Simulation summary

Formula & Symmetry & Method & Average interband ε₂ between 800 and 2500 nm \\
\hline
orthorhombic In1 O1 Sc3 & Cmcm & DFT (r2SCAN) & 23 \\
tetragonal Al1 Au1 Pt6 & P4/mmm & DFT (r2SCAN) & 47 \\